DFT results

Formula, System, Method, Remark, Result
"Al,Si-codoped polar orthorhombic (Pca2_1) Hf0.5Zr0.5O2 with Al on 6.25% and Si on 3.12% of the cation sites and compensating vacancies on 1.56% of the O sites", "zero external stress, random alloy modelled by one Zr15Hf14Al2SiO63 SQS", r2SCAN+rVV10, the polar phase is strongly distorted, V per cation 33.02 Å³; mean anion polar displacement (fluorite reference) 0.195 angstrom
Al(CH3)3Cl adsorbed on Al-terminated θ-CuAl2(001), -, rev-vdW-DF2, "this method missed its lab check; some starts fell apart, so it may be short-lived", "E_f (vs. Al(s), CH4(g), HCl(g), H2(g)) -0.45 eV"